formula & space group & case & method & calculated smallest direct gap [eV] & observed \\
\hline
tetragonal ordered Hf$_{0.5}$Ti$_{0.5}$O$_{2}$ & P$\bar{4}$m2, No. 115 & - & GW (G₀W₀@PBE) & 3.928 & - \\
zinc-blende GaSb & F-43m & - & B3PW91 & 0.715 & band gap 0.72 eV (sphalerite, at Γ) \\
Al4AsP3 & P-43m & +1.5% biaxial strain in the (111) plane & GW (G₀W₀@PBE) & 1.819 & - \\
orthorhombic Cu1 O1 S1 Y1 & Pmm2, No. 25 & biaxially strained by +2.4% in the (001) plane, cell otherwise fixed & r2SCAN & 0.620 & - \\
trigonal O2 Ti1 & P3$_{2}$21, No. 154 & - & HSE06 & 5.206 & O2 Ti1 (anatase, I41/amd): smallest direct gap 3.5 eV \\
zinc-blende GaN & F$\bar{4}$3m, No. 216 & +2.25% uniaxial strain parallel to [001] & PBE0@PBE & 3.281 & unstrained GaN (zincblende, F-43m): band gap 3.3 eV (0 K, direct) \\
tetragonal ordered AlAs$_{0.5}$Sb$_{0.5}$ & P$\bar{4}$m2, No. 115 & -3% uniaxial strain parallel to [100] & GW (G₀W₀@PBEsol) & 1.079 & - \\
orthorhombic ordered Ga$_{0.75}$Al$_{0.25}$P & Amm2, No. 38 & biaxially strained by +2% in the (001) plane, cell otherwise fixed & r2SCAN+D3(BJ) & 1.823 & - \\